Calculations on RbBi2IF6 (C2, monoclinic) with r2SCAN yield an electronic dielectric permittivity εel (r2SCAN meta-GGA) of 3.56. With r2SCAN, we obtain for NaMo2O4 (P-1, triclinic) an electronic dielectric permittivity εel (r2SCAN meta-GGA) of 10.11. Calculations on Rb2HfOF4 (Pnma, orthorhombic) with r2SCAN yield an electronic dielectric permittivity εel (r2SCAN meta-GGA) of 2.38. Calculations on CsCaCl3 (I4/mcm) with r2SCAN yield an electronic dielectric permittivity εel (r2SCAN meta-GGA) of 2.66. Calculations on Tl2SeS (Fmmm) with r2SCAN yield an electronic dielectric permittivity εel (r2SCAN meta-GGA) of 9.54. Calculations on Si3O4Br2Cl2 (I-4, tetragonal) with r2SCAN yield an electronic dielectric permittivity εel (r2SCAN meta-GGA) of 2.12. With r2SCAN, we obtain for YTh2SiN5 (P4/ncc, tetragonal) an electronic dielectric permittivity εel (r2SCAN meta-GGA) of 7.20. With r2SCAN, we obtain for BaZnOS (Cmcm) an electronic dielectric permittivity εel (r2SCAN meta-GGA) of 4.76. Calculations on CsRb2BiF6 (R3) with r2SCAN yield an electronic dielectric permittivity εel (r2SCAN meta-GGA) of 2.18. With r2SCAN, we obtain for rhombohedral K2Sn2O3 an electronic dielectric permittivity εel (r2SCAN meta-GGA) of 4.62. With r2SCAN, we obtain for HgBr2 (Pnma, orthorhombic) an electronic dielectric permittivity εel (r2SCAN meta-GGA) of 4.28. With r2SCAN, we obtain for BaCuVSe4 (I-4, tetragonal) an electronic dielectric permittivity εel (r2SCAN meta-GGA) of 8.71.